Simulation summary

Sr₂GeO₄ (strontium orthogermanate) (space group P2₁/m)
functional: r²SCAN+D3(BJ)
ΔE (vs. P21/c phase): 75.55 meV atom⁻¹

cubic ZrO2 (space group Fm-3m)
functional: rigid-ion Morse (force field)
ΔE (vs. P21/c phase): 12.64 meV atom⁻¹